At the HSE06 (partly with r2SCAN force constants) + T-matrix and Boltzmann transport level, a F(C) center in 4H-carborundum (4H polytype, C(h) site, q = +3, no phonon-carrier scattering, directionally averaged) (remark: the same calculation in r2SCAN missed its lab check on dopants that give free carriers; the defect's scattering is probably a little low; rough, as it's largely extrapolated to long waves; rough, as a distortion around the defect is nearly unstable) shows a lattice thermal conductivity at 300 K (1e21 defects/cm³) of 68.3 W/(m K).
At the scalar-relativistic MP2 level, a neutral Ru atom interacting with a neutral Cd atom in vacuum (lowest state found, head-on (180° c.m. scattering), c.m. energies) (remark: not checked against measurements) shows a distance of closest approach (at 1 eV) of 2.092 Å, a distance of closest approach (at 3 eV) of 1.946 Å, a distance of closest approach (at 10 eV) of 1.722 Å, a distance of closest approach (at 30 eV) of 1.469 Å, a distance of closest approach (at 100 eV) of 1.188 Å and a distance of closest approach (at 300 eV) of 0.934 Å.
At the hybrid DFT (HSE06) level, a Cᵢ center in monoclinic hafnium(IV) oxide (total magnetic moment 1 μB for q = +1 and 0 μB for q = 0) shows a mass-weighted displacement ΔQ between the charge states (+1/0) of 2.56 amu^½ Å and a largest displacement of an atom between the charge states (+1/0) of 0.26 Å.
At the DFT (r2SCAN) level, a Zn atom (with a share of the trapped electrons; neighbours O at 1.96, 2.01 and 2.10 Å; nearest metal In at 2.75 Å; 1.94 Å from the defect) at an O vacancy holding one H (charge -1; as H on metal; the missing O was bonded to 2 In and 2 Zn; nearest metals In at 1.7 Å, Zn at 1.9 Å, Zn at 2.0 Å, Zn at 2.6 Å and Zn at 3.3 Å) in amorphous In-Ga-Zn oxide (In:Ga:Zn = 1:1:2) (remark: a learned potential made the glass; it may ionize in a larger cell; metals trap two of the electrons, and in HSE06 such forms are almost never as stable as charge +1; includes a lasting rearrangement of the glass) shows a gain of s electrons in the atom's sphere (relative to the same atom without the defect) of 0.06.
At the DLPNO-CCSD(T)/CBS//B3LYP-D4 plus ωB97M-V/SMD solvation level, the breaking of the Si-N bond by F⁻(aq) in silicon nitride modeled as the cluster SiH(OH)₂-NHSiH₃ (associative alternative to the lowest reaction path identified, at 1 M etchant with 3 more explicit waters) (remark: this method missed its lab check; ωB97M-V's Si-N barriers are far below those from measured etch rates) shows a Gibbs energy barrier at 25 °C (largest rise from the reactants or any minimum reached first) of 71.5 kJ/mol.
According to PBE0-D3(BJ)//ωB97X-D3(BJ), the gas-phase reaction e + SiH₂I → SiHI + H⁺ + 2e (remark: not checked against measurements) has a thermochemical threshold energy at 0 K of 16.21 eV.
According to rev-vdW-DF2, MoO adsorbed on Mo(321) already carrying 16.2 Si adatoms per square nanometre (slab area 1.11 × 10⁻¹⁴ cm² per cell) (remark: this method missed its lab check on clean surfaces) has a formation energy (against Mo(s), H2O(g) and H2(g)) of -0.70 eV and a change in adsorption energy from the clean surface (positive if weaker) of 0.78 eV.
At the r2SCAN+rVV10 level, NH3 adsorbed on a full inhibitor layer of acetic acid (bound by AcOH + OH* → C2H3O2* + H2O; 0.7 per nm²) on methylated amorphous SiO2 (a model of SiOCH), with 2.8 Si-CH3 and 1.4 OH per nm² (1.45 nm² cell) (remark: one patch of a glass that a learned potential made; the slab may have a lower form) shows a shortest distance from the molecule's N to the surface's Si of 2.01 Å, a shortest distance from the molecule's H to the surface's O of 1.94 Å and a net Bader charge of the adsorbed molecule of 0.04 e.
According to LAK on r2SCAN geometries, a Zn atom (bonded to 4 O; 3.82 Å from the defect) at interstitial H (charge -1; as H on metal; nearest metals Zn at 1.7 Å, In at 1.9 Å, Zn at 2.6 Å, Zn at 2.8 Å and Zn at 3.2 Å) in non-crystalline In-Zn oxide of metal composition In:Zn = 1:3 (remark: such values missed their lab check; a learned potential made the glass; usually not the lowest form at this charge) has a quadrupole coupling C_Q of ⁶⁷Zn of 33.4 MHz.
According to hybrid DFT (HSE06), interstitial Pt in beta-Si3N4 in P63/m (net spin 1 μB at charge +1 and 0 μB at charge 0) (remark: the carrier changes its orbital on the way; one vibration describes it poorly; from an extrapolated curve; such barriers missed their lab check, and real ones can be far lower) has a classical capture barrier from the configuration-coordinate curves (hole capture at charge 0) of 0.16 eV.
According to r2SCAN + harmonic transition-state theory, an O vacancy near the interface of Si4O5N2 on Si(001) (4.7 Å into the amorphous Si4O5N2 from interface 1, total charge 0, reaction: among the atoms of Si-Si + H2, a step that breaks H-H and forms Si-H and Si-H) (remark: one path at one site in one model; a more direct path may be much lower; may include a change elsewhere in the stack; only H's modes are counted; no tunnelling; not checked against measurements) has a kinetic isotope effect on the forward rate, hydrogen over deuterium (at 125 °C) of 1.8, a kinetic isotope effect on the forward rate, hydrogen over deuterium (at 400 °C) of 1.9, a kinetic isotope effect on the reverse rate, hydrogen over deuterium (at 125 °C) of 2.5 and a kinetic isotope effect on the reverse rate, hydrogen over deuterium (at 400 °C) of 1.8.
According to hybrid DFT (HSE06), Cu on Ti's site in anatase TiO2 in I41/amd (charge +1, spin 2, about Cs symmetry, nucleus: Ti with 6 O at 1.84 to 2.28 Å, 3.32 Å from the atom with the most spin) (remark: hardly checked against measurements for such a metal; a lower, rearranged state exists) has a principal ⁴⁷Ti hyperfine value (smallest in size) of 1.61 MHz, a principal ⁴⁷Ti hyperfine value (middle in size) of 1.74 MHz, a principal ⁴⁷Ti hyperfine value (largest in size) of 1.88 MHz and a core-polarization part of the isotropic ⁴⁷Ti hyperfine coupling of -0.47 MHz.
According to rev-vdW-DF2, the reaction SiH3Cl* → SiH2Cl* + H* on Si-terminated CoSi2(111) precovered with 5.4 SiCl per nm² (slab area 1.12 × 10⁻¹⁴ cm² per cell) (remark: DFT didn't follow the whole path) has a Si-H distance in the transition state (breaking bond) of 1.65 Å, a magnitude of the transition state's imaginary frequency (rigid slab) of 164 cm-1, a net Bader charge on the adsorbate in the transition state of -0.26 e and a zero-point correction to the forward barrier of -0.03 eV.
According to LAK on r2SCAN geometries, an O atom (bonded to 3 Ga; 3.85 Å from the defect) at interstitial H (charge -1; as a hydroxyl; nearest metals Ga at 2.3 Å, Ga at 2.4 Å, In at 2.6 Å, Ga at 2.8 Å and Ga at 3.0 Å) in amorphous In-Ga oxide (In:Ga = 1:5) (remark: such values missed their lab check; a learned potential made the glass; metals trap two of the electrons, and in HSE06 such forms are almost never as stable as charge +1) has a quadrupole coupling C_Q of ¹⁷O of 4.60 MHz.
According to RPBE, a single Mo adatom on the W(110) surface alloy with 25 at.% Sb in the outermost layer (remark: the same calculation in r2SCAN+rVV10 missed its lab check on metal adatoms; the adatom is metastable, as it's lower once it enters or rearranges the surface; the added element's arrangement is assumed) has an adsorption energy from the free atom (negative if bound) of -4.006 eV.
At the ωB97M-V//ωB97X-D3(BJ) level, the gas-phase dissociation Ta(NtBu)(NEtMe) → Ta(NEtMe) + NtBu (remark: not checked against measurements) shows a bond dissociation energy at 0 K of 5.80 eV.